| compound | symmetry | system | method | result |
|---|---|---|---|---|
| post-perovskite MgGeO3 | Cmcm, no. 63 | +1% isotropic strain within the (010) plane | rigid-ion Morse (force field) | total energy per atom referenced to zero strain 2.868 meV per atom; average in-plane normal stress (+ tensile, − compressive) 4.806 GPa |
| MnCdCl2 | C2/m, no. 12 | - | HISS | mean atomic volume 30.1 Å3/atom |
| Cu2HgSiSeS2Te | Cm, no. 8 | -0.5% [100] uniaxial strain | hybrid DFT (HSE06) | wavenumber of the lowest-lying optical phonon at the Brillouin zone centre (negative if imaginary) 21.69 cm⁻¹ |
| HfNb2VN4 | P3m1, no. 156 | - | hybrid DFT (HSE06) | density of states N(E) averaged over approximately EF ± 0.2 eV 0.171 states/eV per atom |